Simulation summary

With r2SCAN, we obtain for a (010)-oriented surface of orthorhombic perovskite HfSrO₃ [Pnma, #62] (terminated by SrO over O, from the bulk band edges) an IP of 4.37 eV.
With DD-RSH-CAM, we obtain for the F_O defect in alpha-quartz SiO₂ [P3₂21, #154] (remark: further charges may be stable) a charge-state transition level (−/+) referenced to the VBM of 7.47 eV and a charge-state transition level (−/+) under the CBM of 3.48 eV.